DFT results

Formula & Symmetry & Method & Theoretical bandgap energy [eV] \\
\hline
NbLuS4 & P2/c & sX-LDA & 1.09 \\